At the PET-OMat-S (machine-learned potential) level, tetragonal intermetallic CrFe5Pd2 (space group #139) shows a V/N of 12.7 A^3/atom.